Calculated properties

With BLYP, we obtain for Ge6Si3C in I-4m2 (remark: doubtful: it includes the strain energy of another functional's geometry) a formation energy of 0.32 eV/atom.